DFT results

trigonal AsTe2 [P-3m1, no. 164] | PET-OMat-S (machine-learned potential) | volume: 28.3 Å³ per atom
hexagonal Ga2RuY6 [P-62m, no. 189] | DFT (r2SCAN) | volume: 25.7 Å³ per atom